| crystal | symmetry | system | theory | density of states N(E) averaged over approximately EF ± 0.4 eV [states/eV per atom] | spin polarization near the Fermi level [%] | maximum local spin moment [μ_B] |
|---|---|---|---|---|---|---|
| Pt7FeNi8 | Fmmm | on the lattice of Mn7FeNi8 | DFT-LDA | 1.444 | -15.00 | 2.843 |